Computed values

At the PET-OMat-S (machine-learned potential) level, Co$_{3}$Ir$_{2}$Si$_{5}$ [P4/mmm, No. 123] (remark: without LO-TO splitting) shows a highest phonon wavenumber at q = 0 (without LO–TO splitting) of 426 cm-1.
According to DFT-PBEsol, Ta$_{4}$InC$_{2}$As [P$\bar{6}$m2, No. 187] has a density of states N(E) averaged over approximately E$_{F}$ ± 0.2 eV of 0.367 states/eV per atom, a modulus of rigidity (Hill average) of 117.7 GPa, an isotropic Young's modulus in the Voigt–Reuss–Hill (VRH) scheme of 297.1 GPa, a C$_{11}$ of 340.2 GPa, a C$_{12}$ of 102.8 GPa and a C$_{13}$ of 165.1 GPa.
At the DFT (r2SCAN) level, Rh$_{2}$Al$_{2}$Sn [P$\bar{3}$m1, No. 164] shows an enthalpy of formation of -0.68 eV per atom.
According to DFT (LDA), TiMo$_{2}$Si$_{2}$C$_{5}$ [P3m1, No. 156] (remark: doubtful: it includes the strain energy of another functional's geometry) has an enthalpy of formation of 0.13 eV per atom.
According to PET-OMat-S (machine-learned potential), CsSnSbBr$_{6}$ [P312, No. 149] has a modulus of rigidity (Hill average) of 2.84 GPa, an isotropic Young's modulus in the Voigt–Reuss–Hill (VRH) scheme of 7.71 GPa, a C$_{11}$ of 16.86 GPa, a C$_{12}$ of 11.54 GPa, a C$_{13}$ of 6.51 GPa and a C$_{33}$ of 8.06 GPa.
According to MACE-MPA-0+D3(BJ) (machine-learned potential), MgCu$_{2}$I$_{4}$ [I$\bar{4}$2m, No. 121] (remark: without LO-TO splitting) has a highest phonon wavenumber at q = 0 (without LO–TO splitting) of 238 cm-1.
According to HISS, Sm$_{4}$SbSe$_{3}$ [I4/mmm, No. 139] ((001) in-plane biaxial strain of -1%) (remark: doubtful: the cells may be in different spin or electronic states, so their differences needn't come from the stated change) has a magnetization M of 2.88 μB per atom.
According to DFT (r2SCAN), BaCr3O4 [Cmmm] (on the lattice of BaMn3O4) has a magnetization M of 1.48 μB per atom.
At the DFT (r2SCAN) level, Nb$_{3}$TiGe$_{2}$Sn$_{2}$ [P3m1, No. 156] shows a C$_{33}$ of 186.1 GPa, a C$_{44}$ of 121.0 GPa, a Poisson's ratio ν$_{H}$ in the Hill approximation of 0.320, a longitudinal sound speed in the polycrystalline material of 5.102 km/s, a S-wave velocity of the polycrystalline material of 2.625 km/s and a θ$_{D}$ from elastic constants of 324.1 K.
At the rVV10 level, W$_{2}$ZrS$_{5}$Te [P3m1, No. 156] shows a density of states N(E) averaged over approximately E$_{F}$ ± 0.2 eV of 0.252 states/eV per atom.
According to DFT-PBEsol, BaAl$_{2}$HfO$_{6}$ [R$\bar{3}$, No. 148] has a modulus of rigidity (Hill average) of 55.66 GPa, an isotropic Young's modulus in the Voigt–Reuss–Hill (VRH) scheme of 143.8 GPa, a C$_{11}$ of 273.8 GPa, a C$_{12}$ of 83.80 GPa and a C$_{13}$ of 40.70 GPa.
At the DFT (LDA) level, AlSe [I4/mmm] shows an enthalpy of formation of -0.60 eV per atom.
At the r2SCAN+D3(BJ) level, C$_{4}$H$_{5}$N$_{2}$O$_{3}$P [P2$_{1}$/c, No. 14] (under 4 GPa pressure) (remark: doubtful) shows a reciprocal of the direction-averaged inverse hole effective mass of 2.480 mₑ.
According to v2-sregTM, NiAs-type PdTe (+0.75% shear, axes [1$\bar{1}$00] and [0001]) has a density of states N(E) averaged over approximately E$_{F}$ ± 0.2 eV of 0.494 states/eV per atom and an average v$_{F}$ of 5.715 10⁵ m/s.
According to DFT-PBEsol, Sc$_{3}$Zn$_{2}$In [P4/mmm, No. 123] has an atomic volume of 19.2 Å3/atom.
According to r2SCAN+D3(BJ), Sb$_{2}$AsS$_{2}$ [C2/m, No. 12] (+4.5% equibiaxial strain in (100), other strain components zero) has a theoretical direct gap E$_{g}$,dir of 0.698 eV.